1. LuCl$_{2}$(0001) slab (P6$_{3}$/mmc): r²SCAN+D4 surface energy 0.08 J/m²
2. MgIn14RuO24 (C2): r2SCAN volume 12.8 Å³ per atom
3. rock-salt MgSe (Fm-3m): HSE06 calculated band gap 2.67 eV [experiment: MgSe (zinc blende, F-43m): band gap 4.05 eV (300 K)]
4. Co2TaTe2 (P21/m): r2SCAN (remark: the magnetic order is undecided) largest atomic moment 1.48 μB, magnetisation 0.05 T, size of the spin polarisation at Fermi level 10 %, lead of parallel spins over the best other order -12 meV per magnetic atom
5. LaLuS$_{3}$ (Pnma): r2SCAN volume 23.3 Å³ per atom
6. Na16W7TeO32 (P-43m): r2SCAN density 5.06 g/cm³, energy above competing phases 9 meV/atom, cohesive energy 5.20 eV/atom
7. Nb$_{6}$O$_{13}$ (C2/m): r2SCAN density 4.90 g/cm³, energy above competing phases 32 meV/atom, cohesive energy 6.77 eV/atom, states at Fermi level 0.35 per eV per atom
8. B33 HfPt (Cmcm): r2SCAN shear modulus 63 GPa
9. tsumgallite (GaO(OH)): r2SCAN mean electron effective mass 0.31 electron masses
10. CsBS$_{6}$ (Pmn2$_{1}$): r²SCAN+rVV10 formation energy -0.47 eV per atom
11. Co$_{3}$Ni$_{2}$BeGe$_{3}$(0001) slab (P3m1): r2SCAN surface energy 0.98 J/m²
12. Zn$_{4}$Ta$_{2}$O$_{9}$ (P$\bar{3}$c1): HSE06 net magnetic moment 0.00 μB per atom